First-principles data

r2SCAN meta-GGA run on Ba2AuP(110) [Fm-3m, cubic], film thickness 8.3 Å finished: conduction band minimum below the vacuum level = 2.47 eV
r²SCAN+rVV10 run on WMoO6 [Pm, monoclinic], atomically thin sheet, 1-layer (remark: doubtful) finished: conduction band minimum below the vacuum level = 7.62 eV
r²SCAN+rVV10 run on GeBi2S4 [R-3m, rhombohedral], atomically thin sheet, 1-layer finished: conduction band minimum below the vacuum level = 5.10 eV
r2SCAN meta-GGA run on Ta2Se3(110) [P2_1/m, monoclinic], film thickness 11.9 Å finished: conduction band minimum below the vacuum level = 3.43 eV
r²SCAN+D4+SOC run on Rb2LiAlH6(110) [Fm-3m, cubic], film thickness 11.3 Å finished: conduction band minimum below the vacuum level = 1.69 eV
DFT (PBEsol) run on BeZnSe2(010) [Pmc2_1, orthorhombic], film thickness 19.8 Å finished: conduction band minimum below the vacuum level = 3.27 eV
TASK run on HfZrSnS6 [R3, rhombohedral], atomically thin sheet, 1-layer finished: conduction band minimum below the vacuum level = 5.53 eV
r²SCAN+SOC run on Ga2AlN2P(100) [Imm2, orthorhombic], film thickness 10.2 Å finished: conduction band minimum below the vacuum level = 3.60 eV